Simulation summary

With r2SCAN meta-GGA, we obtain for NbPd2Au6 (space group C2/m) an average atomic basin volume of niobium from Bader analysis of 12.8 Å³, an average atomic basin volume of palladium from Bader analysis of 15.8 Å³ and an average atomic basin volume of gold from Bader analysis of 17.9 Å³.
With r²SCAN+rVV10, we obtain for Cs2TcBrCl5 (space group No. 107) an average atomic basin volume of cesium from Bader analysis of 35.3 Å³, an average atomic basin volume of technetium from Bader analysis of 12.6 Å³, an average atomic basin volume of bromine from Bader analysis of 34.0 Å³ and an average atomic basin volume of chlorine from Bader analysis of 30.2 Å³.
With r2SCAN meta-GGA, we obtain for NbMn2Pd8 (space group No. 12) an average atomic basin volume of niobium from Bader analysis of 12.7 Å³, an average atomic basin volume of manganese from Bader analysis of 11.3 Å³ and an average atomic basin volume of palladium from Bader analysis of 16.3 Å³.
Calculations on YCrAl11 (space group C2/m) with r2SCAN meta-GGA yield an average atomic basin volume of yttrium from Bader analysis of 16.5 Å³, an average atomic basin volume of chromium from Bader analysis of 17.8 Å³ and an average atomic basin volume of aluminum from Bader analysis of 16.7 Å³.
With r2SCAN meta-GGA, we obtain for Y2Pd2Pb (space group No. 127) an average atomic basin volume of yttrium from Bader analysis of 15.6 Å³, an average atomic basin volume of palladium from Bader analysis of 24.9 Å³ and an average atomic basin volume of lead from Bader analysis of 31.1 Å³.
Calculations on La8RuRh2Pd (space group No. 10) with r2SCAN meta-GGA yield an average atomic basin volume of lanthanum from Bader analysis of 31.8 Å³, an average atomic basin volume of ruthenium from Bader analysis of 35.5 Å³, an average atomic basin volume of rhodium from Bader analysis of 36.0 Å³ and an average atomic basin volume of palladium from Bader analysis of 37.5 Å³.
Calculations on Ga2GeTe4 (space group No. 82) with r²SCAN+rVV10 yield an average atomic basin volume of gallium from Bader analysis of 18.4 Å³, an average atomic basin volume of germanium from Bader analysis of 25.7 Å³ and an average atomic basin volume of tellurium from Bader analysis of 42.1 Å³.
With r2SCAN meta-GGA, we obtain for Na3Pt9B5 (space group No. 63) an average atomic basin volume of sodium from Bader analysis of 8.6 Å³, an average atomic basin volume of platinum from Bader analysis of 20.3 Å³ and an average atomic basin volume of boron from Bader analysis of 6.5 Å³.
Calculations on BaB2O4 (space group No. 74) with r2SCAN meta-GGA yield an average atomic basin volume of barium from Bader analysis of 22.5 Å³, an average atomic basin volume of boron from Bader analysis of 1.2 Å³ and an average atomic basin volume of oxygen from Bader analysis of 13.3 Å³.
With r2SCAN meta-GGA, we obtain for La2GdAuO6 (space group No. 2) an average atomic basin volume of lanthanum from Bader analysis of 18.2 Å³, an average atomic basin volume of gadolinium from Bader analysis of 15.2 Å³, an average atomic basin volume of gold from Bader analysis of 18.5 Å³ and an average atomic basin volume of oxygen from Bader analysis of 14.0 Å³.
Calculations on NiAlCrO4 (space group No. 76) with r²SCAN+U yield an average atomic basin volume of nickel from Bader analysis of 10.7 Å³, an average atomic basin volume of aluminum from Bader analysis of 3.2 Å³, an average atomic basin volume of chromium from Bader analysis of 7.6 Å³ and an average atomic basin volume of oxygen from Bader analysis of 11.9 Å³.
With r2SCAN meta-GGA, we obtain for Y2Pd3Al (space group No. 194) an average atomic basin volume of yttrium from Bader analysis of 15.6 Å³, an average atomic basin volume of palladium from Bader analysis of 23.2 Å³ and an average atomic basin volume of aluminum from Bader analysis of 11.4 Å³.
With r²SCAN+rVV10, we obtain for MgAs2 (space group No. 14) an average atomic basin volume of magnesium from Bader analysis of 7.6 Å³ and an average atomic basin volume of arsenic from Bader analysis of 35.9 Å³.
Calculations on Hf6Ni2N (space group No. 12) with r2SCAN meta-GGA yield an average atomic basin volume of hafnium from Bader analysis of 17.1 Å³, an average atomic basin volume of nickel from Bader analysis of 20.4 Å³ and an average atomic basin volume of nitrogen from Bader analysis of 11.8 Å³.
With r2SCAN meta-GGA, we obtain for MgRuGa (space group No. 47) an average atomic basin volume of magnesium from Bader analysis of 7.4 Å³, an average atomic basin volume of ruthenium from Bader analysis of 28.1 Å³ and an average atomic basin volume of gallium from Bader analysis of 19.1 Å³.
With r²SCAN+rVV10, we obtain for Cs2Ce3S6 (space group C2/m) an average atomic basin volume of cesium from Bader analysis of 38.5 Å³, an average atomic basin volume of cerium from Bader analysis of 19.8 Å³ and an average atomic basin volume of sulfur from Bader analysis of 34.7 Å³.
Calculations on Ta5Nb2Pt (space group No. 12) with r2SCAN meta-GGA yield an average atomic basin volume of tantalum from Bader analysis of 17.3 Å³, an average atomic basin volume of niobium from Bader analysis of 16.1 Å³ and an average atomic basin volume of platinum from Bader analysis of 21.8 Å³.
Calculations on CaIrPtAl2 (space group No. 129) with r2SCAN meta-GGA yield an average atomic basin volume of calcium from Bader analysis of 13.3 Å³, an average atomic basin volume of iridium from Bader analysis of 27.9 Å³, an average atomic basin volume of platinum from Bader analysis of 37.1 Å³ and an average atomic basin volume of aluminum from Bader analysis of 6.8 Å³.
With r2SCAN meta-GGA, we obtain for YMgCu (space group Pnma) an average atomic basin volume of yttrium from Bader analysis of 17.9 Å³, an average atomic basin volume of magnesium from Bader analysis of 11.2 Å³ and an average atomic basin volume of copper from Bader analysis of 34.2 Å³.
Calculations on MgNbIrZn (space group No. 216) with r2SCAN meta-GGA yield an average atomic basin volume of magnesium from Bader analysis of 5.1 Å³, an average atomic basin volume of niobium from Bader analysis of 14.6 Å³, an average atomic basin volume of iridium from Bader analysis of 27.2 Å³ and an average atomic basin volume of zinc from Bader analysis of 15.6 Å³.
With r2SCAN meta-GGA, we obtain for Ba2Pt5P (space group No. 107) an average atomic basin volume of barium from Bader analysis of 24.4 Å³, an average atomic basin volume of platinum from Bader analysis of 23.3 Å³ and an average atomic basin volume of phosphorus from Bader analysis of 13.3 Å³.
Calculations on C16H18Cl2N2OZn (space group P-1) with r²SCAN+rVV10 yield an average atomic basin volume of nitrogen from Bader analysis of 12.9 Å³, an average atomic basin volume of hydrogen from Bader analysis of 6.6 Å³, an average atomic basin volume of zinc from Bader analysis of 12.3 Å³, an average atomic basin volume of carbon from Bader analysis of 10.1 Å³, an average atomic basin volume of oxygen from Bader analysis of 14.2 Å³ and an average atomic basin volume of chlorine from Bader analysis of 34.6 Å³.
With r²SCAN+U, we obtain for Fr2CeF6 (space group P-3m1) an average atomic basin volume of francium from Bader analysis of 38.9 Å³, an average atomic basin volume of cerium from Bader analysis of 15.7 Å³ and an average atomic basin volume of fluorine from Bader analysis of 17.3 Å³.
With r2SCAN meta-GGA, we obtain for hexagonal U2N3 an average atomic basin volume of uranium from Bader analysis of 16.2 Å³ and an average atomic basin volume of nitrogen from Bader analysis of 12.0 Å³.